First-principles data

We ran r2SCAN meta-GGA on Au5Zn6Ga (Cmmm) and found that its formation energy from the elements is -0.2 eV per atom. When Na2CuAuF8 (P-1, triclinic) is calculated with r2SCAN meta-GGA, the formation energy from the elements is -2.0 eV per atom. When GdOs2CP (Cmcm, orthorhombic) is calculated with r2SCAN meta-GGA, the formation energy from the elements is -0.6 eV per atom. We ran r2SCAN meta-GGA on RbNa6BiO6 (R-3m, rhombohedral) and found that its formation energy from the elements is -1.4 eV per atom.